| Compound | Symmetry | System | Theory | Remark | Result |
|---|---|---|---|---|---|
| In2Ga6As2Bi5Sb | Fmm2 | - | PET-OMAD-S (machine-learned potential) | - | volume 30.3 Å³/atom |
| Mo4W3Ta4 (110) | C2/m | 8.9 Å thick layer | r2SCAN+SOC | - | density of states within about 0.2 eV of the Fermi level 0.744 states/eV per atom |
| Ir8W | I4/mmm | - | PET-MAD-S 1.6 (machine-learned potential) | - | shear modulus (Hill average) 188.5 GPa; Young's modulus (Hill average) 460.8 GPa; elastic constant C11 534.7 GPa; elastic constant C12 114.6 GPa; elastic constant C13 177.6 GPa; elastic constant C33 481.2 GPa |
| SnPd5Se2 | I4/mmm | 2D form, 2-layer stack | HSEsol | - | density of states within about 0.2 eV of the Fermi level 0.359 states/eV per atom |
| Al3Ga3AsSb5 | P3m1 | Cd_Ga (site 2 of 3), 1 out of 12 | HSE06 hybrid DFT | - | theoretical gap between filled and empty levels 0.000 eV |
| Zr5Mg4 (100) | I4/mmm | 14.1 Å thick layer | GGA-PBEsol | - | density of states within about 0.2 eV of the Fermi level 1.191 states/eV per atom |
| BiRuSb | P2_1/c | - | SCAN+rVV10 | doubtful: it includes the strain energy of another functional's geometry | formation energy -0.10 eV/atom |
| PbSr2Ge2 (100) | Cmmm | 6.0 Å thick layer | v2-sregTM | - | density of states within about 0.2 eV of the Fermi level 0.861 states/eV per atom |